1. hydroxylated wurtzite ZnO(0001), with 5.6 bridging OH per nm², Mo(CO)6 adsorbed, 1.08 nm² cell: r2SCAN+rVV10 (remark: the polar slab has an unscreened field) shortest adsorbate–surface O–Zn distance (O of the adsorbate, Zn of the surface) 3.00 angstrom, total Bader charge of the adsorbed molecule -0.06 e